At the r²SCAN+U level, Ca3CoO6Sc [R-3c, rhombohedral] (at T = 300 K) shows a lattice thermal conductivity of 9.0 W/(m K), an isotopically pure lattice thermal conductivity of 9.0 W/(m K), a lattice thermal conductivity in 100 nm grains of 6.9 W/(m K), a lattice thermal diffusivity of 3.2 mm²/s, an isochoric heat capacity of 2.80 MJ/(m³ K) and a heat capacity weighted anharmonic linewidth percent of frequency of 1.5.

At the r²SCAN with spin–orbit coupling level, positive charge carriers (holes) in BeCu2Se4Si [I-42m, tetragonal] (remark: The undoped crystal's own electrons and holes change the coefficient by 10 μV/K or more up to 10¹⁸ per cm³ at 900 K, and the second set's often at heavier doping and lower temperature too. Those values hang on the gap, and on giving electrons and holes the same relaxation time. r2SCAN usually makes a gap too narrow. HSE06 gives these bands a gap of 1.63 eV) shows a Seebeck coefficient at 600 K (doping 1e+18 per cm³) of 627 μV/K, a Seebeck coefficient at 600 K (doping 1e+19 per cm³) of 431 μV/K, a Seebeck coefficient at 600 K (doping 1e+20 per cm³) of 246 μV/K and a Seebeck coefficient at 600 K (doping 1e+21 per cm³) of 113 μV/K.

At the r²SCAN level, GaNb2Rh2Sb [I-42d, tetragonal] shows a strongest infrared line of 229 cm-1, a strongest infrared line's intensity of 1277 km/mol, a total infrared intensity of 3122 km/mol and a highest polar longitudinal frequency of 274 cm-1.

At the r²SCAN+U level, Bi2MnO6Sn [R3, rhombohedral] (at T = 300 K) shows a frequency below which heat is carried in 100 nm grains (50%) of 47 cm-1 and a frequency below which heat is carried in 100 nm grains (90%) of 168 cm-1.

According to r²SCAN with spin–orbit coupling, electrons as charge carriers in HfSe4Ti [P2/m, monoclinic] (remark: The undoped crystal's own electrons and holes change the coefficient by 10 μV/K or more up to 10²⁰ per cm³ at 300 K, up to 10²⁰ at 600 K and up to 10²¹ at 900 K, and the second set's often at heavier doping and lower temperature too. Those values, of which some even have their sign reversed, hang on the overlap, and on giving electrons and holes the same relaxation time. r2SCAN can close a real gap. HSE06 gives these bands a gap of 0.27 eV) has a Seebeck coefficient at 600 K (doping 1e+18 per cm³) of 13 μV/K, a Seebeck coefficient at 600 K (doping 1e+19 per cm³) of 5 μV/K, a Seebeck coefficient at 600 K (doping 1e+20 per cm³) of -61 μV/K and a Seebeck coefficient at 600 K (doping 1e+21 per cm³) of -128 μV/K.

According to r²SCAN, AgInS4Zr [Imma, orthorhombic] has an electron Frohlich coupling of 1.17, an electron polaron binding of 35 meV, an electron polaron mass of 0.49 m_e, a hole Frohlich coupling of 1.50, a hole polaron binding of 43 meV and a mean longitudinal polar phonon of 29 meV.

According to r²SCAN, MoO3 [P63/m, hexagonal] has a vibrational free energy (50 K) of 76 meV/atom, a vibrational free energy (100 K) of 74 meV/atom, a vibrational free energy (200 K) of 64 meV/atom, a vibrational free energy (298 K) of 47 meV/atom, a vibrational free energy (600 K) of -39 meV/atom and a vibrational free energy (1000 K) of -207 meV/atom.

According to r²SCAN, HfO4Sr2 [P42/ncm, tetragonal] (at T = 300 K) has a cubic forces at classical thermal displacements percent of harmonic of 15, a four phonon percent of heat carrying phonons scattering of 11 and a tunnelling percent of conductivity of 28.